Calculated properties

Compound, Space group, Case, Functional, Remark, Result
K2Si4O9 (potassium tetrasilicate), No. 176, p-type transport, HSE06 + spin-orbit coupling, -, (S²σ/τ)_max at T = 300 K 14 ×10¹⁰ W/(m K² s); (S²σ/τ)_max at T = 600 K 26 ×10¹⁰ W/(m K² s); (S²σ/τ)_max at T = 900 K 30 ×10¹⁰ W/(m K² s)
ZnCoSnO4, No. 74, calculated at 600 K, r2SCAN+U, -, lattice thermal conductivity along the a axis within a single 100 nm grain 4.6 W/m·K; intragrain lattice thermal conductivity along b for a grain size of 100 nm 6.8 W/m·K; phonon thermal conductivity in the c direction inside one 100 nm grain 5.0 W/m·K
BaSrZn2F8, No. 82, -, r2SCAN, -, 298 K rms displacement ⟨u_c²⟩^(1/2) of barium atoms 0.097 angstrom; √⟨u_⊥c²⟩ of Ba at 298 K 0.111 angstrom; 298 K rms displacement ⟨u_c²⟩^(1/2) of strontium atoms 0.098 angstrom; √⟨u_⊥c²⟩ of Sr at 298 K 0.111 angstrom; 298 K rms displacement ⟨u_c²⟩^(1/2) of zinc atoms 0.141 angstrom; √⟨u_⊥c²⟩ of Zn at 298 K 0.108 angstrom
GaSb3(PO4)6, No. 146, calculated at 300 K, r2SCAN, -, lattice thermal conductivity along the a axis within a single 100 nm grain 1.8 W/m·K; intragrain lattice thermal conductivity along b for a grain size of 100 nm 1.8 W/m·K; phonon thermal conductivity in the c direction inside one 100 nm grain 1.7 W/m·K
Cu2CdGeTe2S2, C2, -, r2SCAN + spin-orbit coupling, "The undoped crystal's own electrons and holes change the coefficient by 10 μV/K or more up to 10¹⁸ per cm³ at 600 K and up to 10¹⁹ at 900 K, and the second set's often at heavier doping and lower temperature too. Those values, of which some even have their sign reversed, hang on the gap, and on giving electrons and holes the same relaxation time. r2SCAN usually makes a gap too narrow. HSE06 gives these bands a gap of 0.97 eV", intrinsic thermopower at 300 K with a scattering rate proportional to the density of states -617 uV/K; intrinsic thermopower at 600 K with a scattering rate proportional to the density of states -305 uV/K; intrinsic thermopower at 900 K with a scattering rate proportional to the density of states -200 uV/K
MgZnS2, No. 122, calculated at 600 K, r2SCAN, -, third-order anharmonic force in classically sampled thermal configurations as a percent of the harmonic force 30; percentage share of four-phonon interactions in the scattering of heat-conducting phonons 16; coherences' conductivity κC as a percentage of total lattice thermal conductivity 4
CuTe2Br, P21/c, holes, r2SCAN + spin-orbit coupling, "The undoped crystal's own electrons and holes change the coefficient by 10 μV/K or more up to 10¹⁸ per cm³ at 600 K and up to 10²⁰ at 900 K, and the second set's often at heavier doping and lower temperature too. Those values, of which some even have their sign reversed, hang on the gap, and on giving electrons and holes the same relaxation time. r2SCAN usually makes a gap too narrow. HSE06 gives these bands a gap of 1.25 eV", absolute Seebeck coefficient S(T = 900 K) at doping level N = 1e+18 cm⁻³ -200 uV/K; absolute Seebeck coefficient S(T = 900 K) at doping level N = 1e+19 cm⁻³ 96 uV/K; absolute Seebeck coefficient S(T = 900 K) at doping level N = 1e+20 cm⁻³ 372 uV/K; absolute Seebeck coefficient S(T = 900 K) at doping level N = 1e+21 cm⁻³ 188 uV/K
RbO3, P21/c, -, r2SCAN, without LO-TO splitting, highest phonon wavenumber at q = 0 (without LO–TO splitting) 1087 1/cm
Sr3HoRhO6, No. 167, -, r2SCAN, -, high-frequency edge of the phonon DOS 602 1/cm; highest LO phonon frequency at Γ 602 1/cm; mean vibrational frequency 290 1/cm; equivalent Debye temperature for the first phonon frequency moment 556 K; largest frequency gap in the phonon band structure 16 1/cm; zero-point energy 53.9 meV/atom
La3SnO6, No. 36, -, HSE06 + spin-orbit coupling, -, relaxation-time-normalized electrical conductivity of the undoped crystal at 300 K 35 ×10¹⁸ per Ω m s; relaxation-time-normalized electrical conductivity of the undoped crystal at 600 K 41 ×10¹⁸ per Ω m s; relaxation-time-normalized electrical conductivity of the undoped crystal at 900 K 42 ×10¹⁸ per Ω m s
AgTaS3, No. 63, n-type carriers, HSE06 + spin-orbit coupling, -, (S²σ/τ)_max at T = 300 K 3.0 ×10¹⁰ W/(m K² s); (S²σ/τ)_max at T = 600 K 10 ×10¹⁰ W/(m K² s); (S²σ/τ)_max at T = 900 K 19 ×10¹⁰ W/(m K² s)
Sr3SiP4, No. 62, calculated at 300 K, r2SCAN, -, ω at 50% κph accumulation (100 nm grains) 48 1/cm; ω at 90% κph accumulation (100 nm grains) 129 1/cm